a learned potential, quasi-harmonic to first order, on a structure that the potential relaxed and DFT didn't predicts that orthorhombic Ni₃B (trinickel boride) (Pnma) has an orientationally averaged coefficient of linear thermal expansion α at 300 K from a machine-learned interatomic potential of 10.1 ppm/°C, a mean linear thermal expansion coefficient from 300 to 1000 K predicted by a machine-learning potential of 11.3 ppm/°C, a Grüneisen parameter γ at 300 K (MLIP) of 1.82, an αV KT (300 K, ML potential) of 6.81 MPa/K, an a-axis CTE at 300 K (MLIP) of 12.2 ppm/°C and a coefficient of thermal expansion in the b direction at 300 K calculated with a machine learning interatomic potential of 9.2 ppm/°C.

a learned potential, quasi-harmonic to first order, on a structure that the potential relaxed and DFT didn't gives Ag2HfTe3 (C2/m) an orientationally averaged coefficient of linear thermal expansion α at 300 K from a machine-learned interatomic potential of 14.2 ppm/°C, a mean linear thermal expansion coefficient from 300 to 1000 K predicted by a machine-learning potential of 14.4 ppm/°C, a Grüneisen parameter γ at 300 K (MLIP) of 1.19 and an αV KT (300 K, ML potential) of 1.77 MPa/K.